Simulation summary

Formula, Space group, Case, Functional, Remark, Result, experiment
MnFeCo3Ni3, R-3m, "neutral Fe-on-Mn antisite, 32-atom cell", PBEsol, -, mean outward shift of the defect site's first shell of neighbours -0.013 Å; largest shift of a host atom 0.017 Å, -
AlInCO(11-20) surface, "P3m1, No. 156", slab thickness = 3.5 Å, PBEsol, -, surface energy 0.6 J/m2, -
Ag, -, "(0001) film, about 7 Å thick, with Cu for the outermost Ag", WC+SOC, -, calculated band gap 0.0 eV, -
Pt3SSe5, "P3m1, No. 156", "neutral antisite S on the Pt sublattice (site 1 of 3), 36-atom host supercell, chemical potentials taken from the elemental phases", optB88-vdW, doubtful: it includes the strain energy of another functional's geometry, formation energy 1.9 eV, -
Ge6SiC, "P3m1, No. 156", "Ga on the Si site, site fraction 1/4", GFN1-xTB (tight binding), -, density of states within about 0.4 eV of the Fermi level 0.194 states/eV per atom, -
2H-LiNbS2, "P6_3/mmc, No. 194", "Br on the S site, 25% Br-doped", LDA, -, calculated gap between filled and empty levels 0.000 eV, -
Ru3Co(001) surface, "C2/m, No. 12", slab thickness = 13.7 Å, PBEsol, -, density of states within about 0.2 eV of the Fermi level 1.266 states/eV per atom; spin polarisation near the Fermi level 0.63 %, -
ordered InTe0.25Se0.5S0.25, "R3m, No. 160", "neutral S vacancy, 32-site supercell", PBE+D3(BJ), -, mean outward shift of the defect site's first shell of neighbours -0.275 Å; largest shift of a host atom 0.277 Å, -
monoclinic Cu2GeS3(010) surface, -, slab thickness = 5.6 Å, r²SCAN, doubtful: it includes the strain energy of another functional's geometry, surface energy 0.5 J/m2, -
SiO2, "C2/c, No. 15", "Ge on the Si site, site fraction 1/12", r²SCAN, -, lattice constant a 8.937 Å; lattice constant b 4.889 Å; lattice constant c 8.661 Å; mean distance from the doped site to its 4 nearest neighbours 1.731 Å; change in volume per atom 0.440 %, -
Fe3NiSbAs7, "Pm, No. 6", -, PBE, -, mean distance from Sb to its 3 nearest neighbours 2.516 Å; mean distance from As to its 3 nearest neighbours 2.393 Å, -
ZrNbZn2(010) surface, "Amm2, No. 38", slab thickness = 9.5 Å, MACE-MPA-0 (machine-learned potential), -, surface energy 1.5 J/m2, -
monoclinic Ag2CO3(001) surface, -, slab thickness = 5.0 Å, RPBE, doubtful: it includes the strain energy of another functional's geometry, surface energy 0.3 J/m2, -
zincblende CuCl(110) surface, -, slab thickness = 11.2 Å, r²SCAN, -, surface energy 0.0 J/m2, -
HfS2, -, sheet, LDA, -, ionization potential 6.4 eV, -
ordered PtNi3Ge0.5Si1.5, "Pm, No. 6", "neutral Si vacancy (site 2 of 3), 24-site supercell", PBEsol, -, mean outward shift of the defect site's first shell of neighbours -0.018 Å; largest shift of a host atom 0.178 Å, -
Zn2Al5, "C2/m, No. 12", "Ga on the Zn site, site fraction 1/10", r2SCAN+rVV10, doubtful: it includes the strain energy of another functional's geometry, substitution energy 0.1 eV, -
double perovskite Ba2ZnMoO6(110) surface, -, slab thickness = 11.6 Å, WC, -, calculated smallest direct gap 1.887 eV, -
ZnAl2O4 spinel, -, "neutral Li at an interstitial site, 28-atom host supercell, chemical potentials taken from the elemental phases", WC, doubtful: it includes the strain energy of another functional's geometry, formation energy 3.2 eV, -
α-MoSi2(001) surface, -, slab thickness = 7.8 Å, LDA, -, density of states within about 0.2 eV of the Fermi level 0.504 states/eV per atom, -
h-BN-type MgO(10-10) surface, -, slab thickness = 12.2 Å, HSE06, -, calculated smallest direct gap 4.491 eV, bulk MgO (Fm-3m): band gap = 7.83 eV
ThSc3As4, "Pm-3m, No. 221", "Ta on the Th site, site fraction 1/4", TPSS, -, density of states within about 0.4 eV of the Fermi level 0.292 states/eV per atom, -
PbCdSeTe(11-20) surface, "R3m, No. 160", slab thickness = 4.3 Å, PBE, -, electron affinity 3.5 eV, -
MnSe, "R-3m, No. 166", -, r2SCAN+rVV10, -, largest spin moment on one atom 4.354 μB, -